Calculated properties

## SiMe2Cl2 adsorbed on bare anatase TiO2(101), coverage 0.86 per nm², reacted: split into SiC2H6Cl (on O and Ti) and Cl (on Ti), 1 Si-Cl bond opened
rev-vdW-DF2//r²SCAN+rVV10 results
remark: not checked against measurements; other products may be lower
reactive adsorption energy from the gas (negative if exothermic): -1.22 eV

## adsorbed HCl on bare Co(0001), coverage 1.19 per nm², reacted: split into Cl (on Co) and H (on Co), 1 Cl-H bond opened
vdW-DF2 results
remark: the same calculation in r2SCAN+rVV10 missed its lab check; other products may be lower
reactive adsorption energy from the gas (negative if exothermic): -1.49 eV

## hexafluorobutadiene adsorbed on amorphous SiO2 with 4.1 Si-CH3 per nm², coverage 0.69 per nm², reacted: split into C5H3F5 (with CH3 from the surface, unbound) and F (on Si), 1 C-F bond opened and 1 C-C bond formed
ωB97M-V//r²SCAN+rVV10 results
remark: not checked against measurements; one small patch, and a learned potential made the glass; other products may be lower
reactive adsorption energy from the gas (negative if exothermic): -3.26 eV

## Si(OEt)4 adsorbed on bare Si(100), with buckled dimers (p(2×2)), coverage 0.85 per nm², reacted: split into SiC6H15O3 (on Si) and C2H5O (on Si), 1 Si-O and 1 C-H bonds opened and 1 Si-H bond formed
rev-vdW-DF2//r²SCAN+rVV10 results
remark: the same calculation in r2SCAN+rVV10 missed its lab check; other products may be lower
reactive adsorption energy from the gas (negative if exothermic): -2.14 eV

## Ga2Cl6 adsorbed on hydroxylated α-Al2O3(0001) with 15.3 × 10¹⁴ bridging OH per cm², coverage 0.73 per nm², reacted: split into 2 × GaCl3 (on O), 2 Ga-Cl bonds opened
RPBE-D3//r²SCAN+rVV10 results
remark: not checked against measurements; other products may be lower
reactive adsorption energy from the gas (negative if exothermic): -2.55 eV

## octafluorocyclobutane adsorbed on bare cubic TaN(100), distorted, coverage 0.65 per nm², reacted: split into C4F6 (on Ta) and 2 × F (on Ta), 2 C-F bonds opened
rev-vdW-DF2 results
remark: the same calculation in r2SCAN+rVV10 missed its lab check; the thin slab distorts; the surface is metastable, as it has a lower form
reactive adsorption energy from the gas (negative if exothermic): -4.77 eV

## HCl/a-HfO2 with 6.7 surface OH groups per nm², coverage 0.84 per nm², reacted: split into Cl (on Hf) and H (on O), 1 Cl-H bond opened
rev-vdW-DF2//r²SCAN+rVV10 results
remark: not checked against measurements; one small patch, and a learned potential made the glass; other products may be lower
reactive adsorption energy from the gas (negative if exothermic): -1.44 eV

## RuCp2 adsorbed on bare RuAl(110), coverage 1.00 per nm², reacted: split into RuC10H9 (on Al and Ru) and H (on Ru), 2 Ru-C and 1 C-H bonds opened
vdW-DF2 results
remark: the same calculation in r2SCAN+rVV10 missed its lab check; other products may be lower
reactive adsorption energy from the gas (negative if exothermic): -0.40 eV

## NH2 on Si0.5Ge0.5(100) with mixed Si–Ge dimers, OH on the Si end and H on the Ge end, on alternate sides of the row, coverage 0.82 per nm², reacted: NH3 (with H from the surface, unbound)
r²SCAN+rVV10 results
remark: not checked against measurements; one random arrangement of the alloy; other products may be lower
reactive adsorption energy from the gas (negative if exothermic): -2.32 eV

## AlMe2(OiPr) adsorbed on TiN(111), with a full layer of O in the places of the next N, and H on one O in three, coverage 1.08 per nm², reacted: AlC5H14O (with H from the surface, on O)
r²SCAN+rVV10 results
remark: not checked against measurements; an idealized termination; counts from the monomer, though the vapour can be largely dimers; other products may be lower
reactive adsorption energy from the gas (negative if exothermic): -2.59 eV

## SiH4/β-Si3N4(10-10) (clean surface), coverage 0.76 per nm², reacted: split into SiH3 (on N) and H (on Si), 1 Si-H bond opened
ωB97M-V//r²SCAN+rVV10 results
remark: not checked against measurements; other products may be lower
reactive adsorption energy from the gas (negative if exothermic): -3.89 eV

## H2S adsorbed on hydroxylated wurtzite ZnO(0001), with 5.6 bridging OH per nm², coverage 0.92 per nm², reacted: split into SH (on Zn) and H (on O), 1 S-H bond opened
RPBE-D3//r²SCAN+rVV10 results
remark: not checked against measurements; the slab has an unscreened polarization field; other products may be lower
reactive adsorption energy from the gas (negative if exothermic): -1.96 eV

## F2/a-InGaZnO4 with 6.9 surface OH groups per nm², coverage 0.86 per nm², reacted: split into F (on Ga and Zn) and F (on Ga), 1 F-F bond opened
r²SCAN+rVV10 results
remark: not checked against measurements; one small patch, and a learned potential made the glass; the surface is metastable, as it has a lower form
reactive adsorption energy from the gas (negative if exothermic): -3.84 eV

## XeF2 adsorbed on the Mo(110)(2×1)-O surface with O in threefold hollows at 1/2 ML, coverage 0.89 per nm², reacted: split into Xe (unbound) and 2 × F (on Mo), 2 Xe-F bonds opened
rev-vdW-DF2 results
remark: not checked against measurements
reactive adsorption energy from the gas (negative if exothermic): -6.24 eV

## SiH3Cl on O-precovered Ru(0001) (quarter monolayer, hcp hollows, 2×2 periodicity), coverage 0.99 per nm², reacted: split into SiHCl (on O and Ru) and 2 × H (on Ru), 2 Si-H bonds opened
rev-vdW-DF2 results
remark: not checked against measurements; other products may be lower
reactive adsorption energy from the gas (negative if exothermic): -2.49 eV

## adsorbed HI on bare W(110), coverage 0.88 per nm², reacted: split into I (on W) and H (on W), 1 I-H bond opened
vdW-DF2 results
remark: the same calculation in r2SCAN+rVV10 missed its lab check; other products may be lower
reactive adsorption energy from the gas (negative if exothermic): -2.53 eV

## H2Se on the bare CoSi2(111) surface, terminated by a complete Si-Co-Si trilayer, coverage 0.91 per nm², reacted: split into SeH (on Co and Si) and H (on Co), 1 Se-H bond opened
RPBE results
remark: not checked against measurements; other products may be lower
reactive adsorption energy from the gas (negative if exothermic): -1.38 eV

## GaMe3 adsorbed on fluorinated bixbyite In2O3(111), with 10.1 F per nm², coverage 0.56 per nm², reacted: split into GaC2H6 (on F) and CH3 (on In), 1 Ga-C bond opened
rev-vdW-DF2//r²SCAN+rVV10 results
remark: not checked against measurements; one of several forms of this termination; other products may be lower
reactive adsorption energy from the gas (negative if exothermic): -2.22 eV

## ClF3 on an unpassivated Ge(100) wafer surface, p(2×2) with buckled dimers, coverage 0.78 per nm², reacted: split into Cl (on Ge) and 3 × F (on Ge), 3 Cl-F bonds opened
RPBE-D3//r²SCAN+rVV10 results
remark: the same calculation in r2SCAN+rVV10 missed its lab check
reactive adsorption energy from the gas (negative if exothermic): -10.09 eV